- Co₆Mg₃Al₂Si (Immm), pressure: 4.5 GPa: DFT (r2SCAN) lattice constant a 4.020 angstrom, b-axis length 5.688 angstrom, c 12.05 angstrom, volumetric mass density 6.130 g/cm^3, average nearest-neighbor distance 2.428 angstrom, shortest Mg–neighbor distance in the first coordination shell 2.441 angstrom
- ordered ZrAuAl₀.₂₅Ga₀.₇₅ (P-43m), +1% [001] uniaxial strain: LDA+SOC E(ε) − E(0) 0.719 meV per atom, longitudinal stress in uniaxial tension (+) or compression (−) 1.164 GPa
- Pt₅PbP (P4/mmm), +1.2% isotropic strain within the (110) plane: DFT (r2SCAN) strain along the (110) plane normal -0.758 %
- Co2Al3 (I4/mmm): DFT (r2SCAN) magnetic moment per atom 0.23 Bohr magnetons per atom
- Ba₂VO₃H (Immm), pressure: 12 GPa: Hartree-Fock theoretical band gap 12.34 eV
- V₃PdCu (I4mm): DFT (r2SCAN) ΔE_f -0.12 eV/atom
- UPt (Cmcm), +1.2% isotropic strain within the (001) plane: TM (remark: doubtful: a label or description may not fit the structure that was computed) magnetic moment per atom 0.60 Bohr magnetons per atom; vs expt.: unstrained UPt (CrB type, Cmcm): saturation moment per atom = 0.113 μB
- Zn₂Al₂S₂Se₃ (P-3m1): DFT (LDA) theoretical band gap 0.31 eV
- Al5As4Sb (I-4), +2.25% uniaxial strain along [001], other dimensions held: vdW-DF2 CBM effective mass 0.06 m₀
- LaSH (P-6m2), pressure: 9 GPa: DFT (LDA) CBM effective mass 0.34 m₀
- Cs₂YScSe₄ (P-3m1), +2.4% isotropic strain within the (11-20) plane: DFT (r2SCAN) atomic volume 32.0 Å³/atom
- Cs₂CaPbBr₆ (Fm-3m): B3LYP atomic volume 42.2 Å³/atom
- CsBaTeF (P4/nmm): PET-MAD-S 1.6+D3(BJ) (machine-learned potential) B_0 26 GPa
- Mo7RhNi2 (P3m1), on the lattice of Ru7RhNi2: DFT (LDA) density of states N(E) averaged over approximately E_F ± 0.2 eV 0.937 states/eV per atom
- SrLaVO4 (Cmmm): DFT-PBEsol theoretical band gap 0.00 eV
- Mn₂Ge (P6₃/mmc), +1.5% isotropic strain within the (0001) plane: optPBE-vdW density of states N(E) averaged over approximately E_F ± 0.2 eV 0.962 states/eV per atom, spin polarization near E_F -13.96 %, maximum atom-resolved spin moment 2.273 μB